Computed values

With RPBE on r2SCAN geometries, we obtain for the Au_C defect in HfC (Fm-3m) (rich limits set by the pure elements or spontaneous vacancies, ignoring other compounds) (remark: not checked against measurements) an Au impurity formation energy in the Hf-rich limit, referenced to bulk Au of 3.18 eV and an Au impurity formation energy in the C-rich limit, referenced to bulk Au of 4.30 eV.
Calculations on S trapped at a vacancy of Al in TiAl3 (I4/mmm) (the lowest of the inequivalent Al sites, S next to 4 Ti and 8 Al, including the vacancy's formation, S taken from S2 gas, removed Al referred to the pure element) with PBEsol on rescaled r2SCAN geometries (remark: not checked against measurements) yield an energy of solution ΔE_sol (ZPE not included) of -1.16 eV and a solution energy including r2SCAN zero-point energy of -1.14 eV.
Calculations on the Ta_i defect in IrSi (Pnma) with DFT (r2SCAN) (remark: not checked against measurements; it pushes an atom of Ir off its site) yield a dissolution energy of Ta, referenced to bulk Ta of 2.08 eV.
Calculations on B trapped at a vacancy of Si in Mo3Si (Pm-3n) (B next to 12 Mo, including the vacancy's formation, B taken from B2H6 with release of H2, removed Si referred to the pure element) with r2SCAN+rVV10 on rescaled r2SCAN geometries (remark: not checked against measurements) yield an energy of solution ΔE_sol (ZPE not included) of 1.96 eV and a solution energy including r2SCAN zero-point energy of 1.56 eV.
Calculations on the Hf_Ti defect in TiB2 (P6/mmm) (rich limits set by the pure elements or spontaneous vacancies, ignoring other compounds) with PBEsol on r2SCAN geometries (remark: not checked against measurements; may not be converged with the cell's size) yield a Hf impurity formation energy in the Ti-rich limit, referenced to bulk Hf of 0.50 eV and a Hf impurity formation energy in the B-rich limit, referenced to bulk Hf of -2.88 eV.
Calculations on the Fe_i defect in W (Pm-3n) with DFT (r2SCAN) (remark: not checked against measurements) yield a dissolution energy of Fe, referenced to bulk Fe of 5.31 eV.
Calculations on the Nb_i defect in Ti5Si3 (P6_3/mcm) with PBEsol on r2SCAN geometries (remark: not checked against measurements; it pushes an atom of Ti off its site) yield a dissolution energy of Nb, referenced to bulk Nb of 2.71 eV.
With RPBE on r2SCAN geometries, we obtain for the Si_Sc defect in ScAl (Pm-3m) (remark: not checked against measurements; may not be converged with the cell's size) a heat of solution of silicon (references: bulk Si and bulk Sc) of 1.29 eV.
With HSE06 on r2SCAN geometries, we obtain for a single Rh interstitial in low-density amorphous SiO2 (charge +1, Fermi level at mid-gap, mean over cells' lowest sites) (remark: not checked against measurements; the glass is a bond-switching model) a solution energy with a gas-phase Rh atom as reference of -1.47 eV.
Calculations on the Hf_Ti defect in TiC (Fm-3m) with optB86b-vdW on r2SCAN geometries (remark: not checked against measurements) yield a heat of solution of hafnium (references: bulk Hf and bulk Ti) of 0.30 eV.
With DFT (r2SCAN), we obtain for one Br atom captured by the C monovacancy in WC (P-6m2) (Br next to 6 W and 8 C, including the vacancy's formation, Br taken from HBr with release of H2, removed C referred to the pure element) (remark: not checked against measurements) an energy of solution ΔE_sol (ZPE not included) of 6.37 eV and an E_sol (with ZPE) of 6.40 eV.
Calculations on one Ir interstitial in phosphorus-doped silica glass with one P per eight Si (charge +1, Fermi level at mid-gap, mean over cells' lowest sites) with DFT (r2SCAN) (remark: not checked against measurements; the glass is a bond-switching model) yield an E_sol (ref. bulk Ir) of 5.21 eV and a solution energy with a gas-phase Ir atom as reference of -1.89 eV.
With RPBE on r2SCAN geometries, we obtain for the Na_Hf defect in HfB2 (P6/mmm) (remark: not checked against measurements; may not be converged with the cell's size) a heat of solution of sodium (references: bulk Na and bulk Hf) of 3.96 eV.
With optB86b-vdW on r2SCAN geometries, we obtain for Co on Mo's site in Mo3Al (Pm-3n) (remark: not checked against measurements) a heat of solution of cobalt (references: bulk Co and bulk Mo) of 1.01 eV.
Calculations on lanthanum interstitial in amorphous Cu50Zr50 (relaxed from the largest voids, mean over sites) with RPBE on r2SCAN geometries (remark: not checked against measurements; a learned potential made the glass) yield an E_sol (ref. bulk La) of 1.18 eV and a transition-state solution energy for the easiest hop, relative to bulk lanthanum of 2.52 eV.
Calculations on the Ta_Ru defect in Ru2Al3 (I4/mmm) with optB86b-vdW on r2SCAN geometries (remark: not checked against measurements) yield a heat of solution of tantalum (references: bulk Ta and bulk Ru) of 1.77 eV.
Calculations on one CO2 molecule in borosilicate glass (Si30B8O72 model, Si:B = 15:4) (at one cell's lowest site, centred 3.32 Å from the nearest atom of the undisturbed glass, closest contact O to O 3.08 Å) with r2SCAN on r2SCAN+rVV10 geometries (remark: not checked against measurements; the glass is a bond-switching model) yield an E_sol (vs. free gas, < 0 if bound) of -0.17 eV.
Calculations on the Rh_C defect in TaC (Fm-3m) (rich limits set by the pure elements or spontaneous vacancies, ignoring other compounds) with optB86b-vdW on r2SCAN geometries (remark: not checked against measurements) yield a Rh impurity formation energy in the Ta-rich limit, referenced to bulk Rh of 3.43 eV and a Rh impurity formation energy in the C-rich limit, referenced to bulk Rh of 4.03 eV.
With PBEsol on r2SCAN geometries, we obtain for Os on N's site in Nb4N3 (I4/mmm) (the lowest of the inequivalent sites) (remark: not checked against measurements) a solution energy of Os relative to bulk Os and N2 of 8.47 eV.
With RPBE on r2SCAN geometries, we obtain for the Zn_i defect in TaN (P-62m) (remark: not checked against measurements; may not be converged with the cell's size; it pushes an atom of N off its site) a dissolution energy of Zn, referenced to bulk Zn of 7.58 eV.
Calculations on the Sb_N defect in ZrN (Fm-3m) (rich limits set by the pure elements or spontaneous vacancies, ignoring other compounds) with RPBE on r2SCAN geometries (remark: not checked against measurements) yield a Sb impurity formation energy in the Zr-rich limit, referenced to bulk Sb of 5.98 eV and a Sb impurity formation energy in the N-rich limit, referenced to bulk Sb of 7.95 eV.
With PBE0-D3(BJ) on r2SCAN+rVV10 geometries, we obtain for one Ar atom in glassy ZrSiO4 (at one cell's lowest site, centred 1.95 Å from the nearest atom of the undisturbed glass, closest contact Ar to O 2.77 Å) (remark: not checked against measurements; a learned potential made the glass; bonds of the glass change) an E_sol (vs. free gas, < 0 if bound) of 0.39 eV.
With HSE06 on r2SCAN geometries, we obtain for an extra Ag atom in amorphous Si4O5N2 (charge -1, Fermi level at mid-gap, mean over cells' lowest sites) (remark: not checked against measurements; a learned potential made the glass) a solution energy with a gas-phase Ag atom as reference of 0.02 eV.
Calculations on the Ga_Al defect in AuAl2 (Fm-3m) with RPBE on r2SCAN geometries (remark: not checked against measurements) yield a heat of solution of gallium (references: bulk Ga and bulk Al) of 0.35 eV.